monoclinic Hf₂Zr₂AuCu (1 0 0) surface (C2/m, No. 12), 22.5 Å film by PBEsol -> specific surface energy 2.50 J m-2
monoclinic CSi₂N₄ (0 1 0) surface (P2₁/m, No. 11), 5.5 Å film by HSE06@PBE -> theoretical minimum direct energy gap 3.887 eV
tetragonal MnFeNi₂ (1 0 0) surface (I4̄m2, No. 119), 3.5 Å film by LDA (remark: not the ground state) -> DOS within ~0.2 eV of EF 1.378 states/eV per atom, spin polarization near EF -63.45 %, largest local magnetic moment (spin contribution) 3.713 μB
orthorhombic CoNi₂Si₆ (1 0 0) surface (Immm, No. 71), 7.6 Å film by r²SCAN -> average nearest-neighbor distance ⟨dNN⟩ 2.302 Å, vertical distance between the film's topmost and bottommost nuclei 5.759 Å, shortest interatomic distance 2.253 Å
rhombohedral ordered Si₀.₅Ge₀.₂₅Sn₀.₂₅ (R3m, No. 160) by r²SCAN -> DOS within ~0.4 eV of EF 0.058 states/eV per atom
NbTi3C4 (Pmmm), B substituting for C (site 2 of 3), 12.5% B by PBEsol -> unit-cell parameter a 3.082 Å, b-axis length 4.355 Å, unit-cell edge length c 6.157 Å, ⟨d⟩ from the doped site to its 6 NNs 2.210 Å, relative change in volume per atom 1.283 %
C14 TaCo2 (P63/mmc), (10-10) surface, 8.1 Å film by r²SCAN -> average nearest-neighbor distance ⟨dNN⟩ 2.414 Å, vertical distance between the film's topmost and bottommost nuclei 6.890 Å, shortest interatomic distance 2.218 Å
SnPtTe4 (P2/m), neutral Te vacancy (next to 2 Pt and 1 Sn), 24-atom cell by PBE+D3(BJ) -> DOS within ~0.4 eV of EF 0.420 states/eV per atom
AlSb (F-43m) by PBEsol -> unit-cell parameter a 6.157 Å [expt.: a = 6.136 Å (sphalerite, 298 K)]
SrCaTi2O6 (I-42m) by PBEsol -> E_form -3.26 eV per atom
ScInN2 (R-3m), Ti substituting for In, under +1.6% of biaxial strain in the (0001) plane ({111} on the underlying cubic axes), 25% Ti by PBEsol -> unit-cell parameter a 3.300 Å, unit-cell edge length c 15.15 Å, ⟨d⟩ from the doped site to its 6 NNs 2.222 Å, relative change in volume per atom -1.689 %
hexagonal Zr₃Al (0001) surface (P6₃/mmc, No. 194), 5.0 Å film by AM05 -> DOS within ~0.2 eV of EF 1.850 states/eV per atom
monoclinic PtPdTe₄ (0 0 1) surface (P2₁/c, No. 14), 13.3 Å film by PBE -> WF 4.07 eV
ZnAl₂P₂I₂, 2D sheet by PBEsol -> theoretical bandgap energy 1.68 eV
tetragonal YInN₂ (1 1 0) surface (P4/mmm, No. 123), 4.8 Å film by MACE-MPA-0 (machine-learned potential) -> specific surface energy 0.76 J m-2
alpha-cadmium diphosphide, neutral missing Cd atom (VCd), 24-atom cell, P-rich by PET-OMat-S (machine-learned potential) -> formation energy E_f 1.26 eV
cotunnite-type calcium hydride (Pnma, No. 62), neutral missing H atom (VH) (11-fold site), 24-atom cell, Ca-rich by PBEsol (remark: doubtful) -> formation energy E_f 0.34 eV
PbCrO4 (P21/c), (001) surface, 10.4 Å film by PBEsol (remark: doubtful) -> specific surface energy 0.21 J m-2
cubic ordered Ge₀.₅Si₂.₅N₄ (F4̄3m, No. 216), neutral missing Si atom (VSi) (6-fold site), 28-atom cell by PBE+D3(BJ) -> theoretical widest gap in the density of states around EF 2.617 eV, theoretical energy gap between occupied and unoccupied states 0.000 eV
Ga4As3N (P-43m) by PBEsol -> volume per atom 19.4 Å^3/atom
tetragonal IrGa₃ (1 0 0) surface (P4₂/mnm, No. 136), 9.7 Å film by PBEsol -> WF 4.76 eV
BaPI (Cc), (010) surface, 5.1 Å film by revPBE+D3(BJ) (remark: doubtful: it includes the strain energy of another functional's geometry) -> specific surface energy 0.19 J m-2
monoclinic Ge₂Si (C2/m, No. 12), Al-for-Ge substitution (AlGe) (next to 3 Ge and 1 Si), under +0.5% of biaxial strain in the (001) plane ({311} on the underlying cubic axes), 1 in 24 by PBEsol -> substitution energy 0.37 eV
cubic Se (selenium) (Pm3̄m, No. 221) by r2SCAN+D3(BJ) -> theoretical bandgap energy 0.00 eV [expt.: Se (hexagonal, P3121): band gap 1.74 eV (300 K, direct)]